Compound	Symmetry	Theory	Result
K2NiMo2O8	Cmce	r²SCAN+U	electric field gradient Vzz at Ni 0.71 ×10²¹ V/m²; η of the EFG at Ni 0.54; absolute value of eQV_zz/h at the nickel nucleus 2.77 MHz; maximum nickel nuclear quadrupole resonance (NQR) frequency 1.45 MHz
Zn2Pt2Zr	I4/mmm, no. 139	DFT-r2SCAN	real part of the dielectric function at 633 nm -1.3; imaginary part of the relative permittivity at 633 nm 16
WTl2Cl2F4	C2/m, no. 12	r²SCAN+U	Neel temperature 1.2 K; T_ord (mean field) 1.7 K; ΘCW -1.0 K; magnon bandwidth W 0.51 meV; largest spin-wave velocity 0.34 km/s; velocity of the slowest spin waves 0.10 km/s
AlPdNiMn	I-4m2, no. 119	DFT-r2SCAN	average QTAIM charge of Mn 0.69 e; average QTAIM charge of Ni -0.75 e; average QTAIM charge of Pd -1.60 e; average QTAIM charge of Al 1.66 e
NiCo5	Cm, no. 8	DFT-r2SCAN	3d-projected electron count per Co site in the occupied bands 7.8; centroid of the occupied Co 3d PDOS (EF = 0) -2.80 eV; 3d-projected electron count per Ni site in the occupied bands 8.8; centroid of the occupied Ni 3d PDOS (EF = 0) -2.54 eV
CrV4Ti	P4/mmm, no. 123	DFT-r2SCAN	saturation magnetisation μ_0M_s 0.050 T; spin polarisation at the Fermi level 17 %
NbFeNiO4F2	Pm, no. 6	r²SCAN+U	bulk modulus K 164 GPa
PdCrO4	I41md	DFT-r2SCAN	palladium site moment 0.03 μ_B; chromium site moment 1.77 μ_B
Nb4FeBi2	I4/mcm	DFT-r2SCAN	Fe spin moment magnitude (with SOC) 2.45 μ_B
Cu3OF5	P-1, no. 2	r²SCAN shifted to the HSE06 gap	computed excess of the optical onset over the energy gap 0.24 eV; direct absorption onset at α = 10 μm⁻¹ 1.58 eV; α_dir(589 nm) 47 per μm; ideal solar cell efficiency for a 0.5 μm thick absorber with direct absorption only 25.3 %
BiPdSb	P4/nmm, no. 129	r²SCAN+rVV10	orbital-resolved DOS at EF for Pd 4d (eV⁻¹ per Pd atom) 0.17; orbital-resolved DOS at EF for Bi 6s (eV⁻¹ per Bi atom) 0.040; orbital-resolved DOS at EF for Bi 6p (eV⁻¹ per Bi atom) 0.29; orbital-resolved DOS at EF for Sb 5s (eV⁻¹ per Sb atom) 0.086; orbital-resolved DOS at EF for Sb 5p (eV⁻¹ per Sb atom) 0.24
PrEuCuS3	Pnma	DFT-r2SCAN	maximum atomic-sphere spin moment excluding Pr 4f moments 6.80 μ_B; energy difference E_non-AM − EAM between the most stable non-altermagnetic and altermagnetic orders -1.3 meV per magnetic atom
Ga4Ru4Ca3	I-43m, no. 217	DFT-r2SCAN	intensity reflection coefficient at 450 nm 38 %; intensity reflection coefficient at 550 nm 51 %; intensity reflection coefficient at 633 nm 60 %; intensity reflection coefficient at 650 nm 62 %
Ga9Au2Sr3	Immm, no. 71	DFT-r2SCAN	D(EF) with spin-orbit interaction 0.30 per eV per atom
Li7N4H5	Pna21, no. 33	DFT-r2SCAN	average QTAIM atomic volume of Li 3.2 Å³; average QTAIM atomic volume of N 21.2 Å³; average QTAIM atomic volume of H 4.2 Å³
BeCdSe2	I-42d, no. 122	DFT-r2SCAN	C11 96.8 GPa; C12 51.7 GPa; C13 50.6 GPa; C33 78.8 GPa; C44 39.5 GPa; C66 39.3 GPa